DFT results

Compound & System & Method & Remark & E(heaped or upright) − E(flat-lying) [eV] \\
\hline
Rh_5 adsorbed on TMS-functionalized α-cristobalite SiO$_2$(101) (2.4 O-TMS and 2.4 OH groups per nm²) & unreacted with the surface & PBEsol & the same calculation in r2SCAN+rVV10 missed its lab check; may include a change of the surface itself; an atom lies within the surface; rests on an intact structure that is metastable against reacting with the surface; the flat form isn't level & -0.92 \\